formula; space group; system; method; remark; result
NbS; P-6m2; -; LDA (VWN); -; "density of states within about 0.2 eV of the Fermi level 0.627 states/eV per atom; mean Fermi velocity 5.612 10⁵ m/s"
Ti3Ag3Au; Cmmm; (010) in-plane biaxial strain of -2.4%; DFT (r2SCAN); -; volume 16.6 Å³ per atom
Mo2VReS8; Imm2; (010) in-plane biaxial strain of +2.4%; PET-OMat-S+D3(BJ) (machine-learned potential); -; "energy relative to the unstrained cell 15.31 meV/atom; mean in-plane stress, positive in tension 5.821 GPa"
L12 Ni3In; -; non-spin-polarized; DFT (r2SCAN); -; "density of states within about 0.4 eV of the Fermi level 1.191 states/eV per atom; energy relative to the ferromagnetic start 24.22 meV per Ni atom"
FeN; I4/mmm; -; DFT (PBEsol); -; "transverse speed of sound in a polycrystal 3.460 km/s; elastic Debye temperature 577.0 K"
Co2Ge; Pnma; non-spin-polarized; hybrid DFT (HSE06); doubtful: it includes the strain energy of another functional's geometry; energy relative to the ferromagnetic start 407.6 meV per Co atom
L21 MnCo2Al; -; (001) in-plane biaxial strain of +0.75%; PBEsol+DMFT; -; "largest lasting moment of a d shell in the paramagnet 3.188 μB; largest instantaneous moment of a d shell 3.421 μB"
AuVF6; R-3; -; GW (G0W0@PBEsol); -; calculated smallest direct gap 2.578 eV
MgInBr3; Pnma; -; DFT (r2SCAN); -; hole mass (harmonic mean over directions) 0.962 m_e
Sr2Zr3O8; C2/m; -; SevenNet-0+D3(BJ) (machine-learned potential); -; bulk modulus 102 GPa
ReNiZn4Cd2; P4/mmm; -; DFT (r2SCAN); -; density of states within about 0.2 eV of the Fermi level 0.379 states/eV per atom
Mg2MnN3; P-1; -3% axial strain along [001] at fixed cross-section; DFT (r2SCAN); -; largest spin moment on one atom 1.350 μB